First-principles data

According to r²SCAN, an In substitutional on Cd (site 6 of 6) in Cd6ZnTe7 in #8 (8.33% In-doped) has a length of lattice vector a of 15.27 Å, a unit-cell parameter b of 4.607 Å, a cell parameter along the c axis of 13.88 Å, an average distance from the dopant site to its 4 nearest neighbors of 2.939 Å and a lattice volume change on a per-atom basis of 1.354 %.
According to AM05+U, TiSiO4 in Pnc2 has a computed largest energy gap near the Fermi level of 2.516 eV and a computed highest occupied to lowest unoccupied eigenvalue gap of 2.516 eV.
At the PBEsol level, the NiFe (10-10) surface in #166 (3.6 Å thick layer) shows a specific surface energy of 2.66 J m-2.
In the lab, SiO2 (phase not stated) shows a mean surface energy of 0.307 J/m² (silica). According to PET-OMat-S (machine-learned potential), the SiO2 (100) surface in #33 (10.3 Å thick layer) has a specific surface energy of 1.93 J m-2.
At the PBE0@PBE level, the InGaAlN3 (100) surface in #4 (9.8 Å thick layer) shows a CBM depth below vacuum of 3.43 eV.
According to PET-OMat-S (machine-learned potential), a P substitutional on S in Mg2SSe in #12 (in-plane biaxial strain of -2.4%, (11-20) orientation (pseudocubic {110}), 1-in-9 substitution) has a substitution energy E_sub of 2.31 eV.
According to HSE06, the Ge3SSeTe (11-20) surface in #156 (9.9 Å thick layer) has a computed minimum direct band gap of 0.938 eV.
According to PBE, In16Se5S7 in Pm (remark: doubtful: it includes the strain energy of another functional's geometry) has an E_mix (ref. In4Se3 and In4S3, both Pnnm) of 3.425 meV atom⁻¹.
At the rev-vdW-DF2 level, a neutral Mo-on-Se antisite (site 1 of 4) in WMo3Se8 in #25 (24-atom simulation cell) (remark: doubtful) shows a net spin magnetization integrated over the cell of 2.002 Bohr magnetons.
According to PBE, a neutral P-on-In antisite in wurtzite InP in #186 (36-atom simulation cell) has a mean outward NN displacement Δr around the defect of -0.150 Å and a maximum displacement of a host atom from its unrelaxed position of 0.209 Å.
At the LDA level, a 2D sheet of WSeTe in #160 (thickness 1 layer) (remark: doubtful) shows a CBM depth below vacuum of 3.25 eV.
According to PET-OMat-S (machine-learned potential), a Zr substitutional on Hf in HfNbAlC in #164 (1/8 substitution) has a substitution energy E_sub of 0.09 eV.
According to PBE+D3(BJ), Sn3SeS5 in #146 has a length of lattice vector a of 6.393 Å, a cell parameter along the c axis of 17.51 Å, a mass per unit volume of 4.785 g/cc, a mean nearest-neighbor separation of 2.592 Å and a mean interlayer d-spacing of 5.837 Å.
According to PBE, Cu5NiAl2 in #224 has a heat of formation of -0.22 eV/atom.
According to PBEsol, the CoAg (11-20) surface in #166 (5.3 Å thick layer) has a WF of 4.37 eV.
According to r²SCAN, Zr2W3Ti3Si8 in #25 has a computed bandgap energy of 0.00 eV.
At the PET-OMAD-S+D3(BJ) (machine-learned potential) level, a 2D sheet of rhombohedral WS2 (thickness 1 layer) shows a heat of formation of -0.86 eV/atom.
According to PBE, the SiGe (11-20) surface in #166 (9.9 Å film with H-terminated surfaces) has an ionization potential of 4.57 eV.
At the SCAN level, the (001) surface plane of thenardite (Na2SO4) in #70 (15.4 Å thick layer) shows a computed bandgap energy of 5.57 eV.
At the PW91 level, the (100) surface of AgAl5 in C2/m (21.2 Å film) (remark: doubtful) shows a density of states within about 0.2 eV of the Fermi energy of 0.379 states/eV per atom.
According to PBE, CdI2-type PtSe2 (remark: doubtful: it includes the strain energy of another functional's geometry) has a heat of formation of -0.35 eV/atom.
At the PW91 level, a Pt substitutional on Ru in IrRu in #166 (1/16 substitution) shows a density of states within about 0.4 eV of the Fermi energy of 0.945 states/eV per atom.
According to rSCAN, the In2Ga3P5 (11-20) surface in #160 (5.9 Å thick layer) has a CBM depth below vacuum of 4.88 eV.
At the LAK level, Si2CSn in #8 shows a density of states within about 0.4 eV of the Fermi energy of 0.143 states/eV per atom.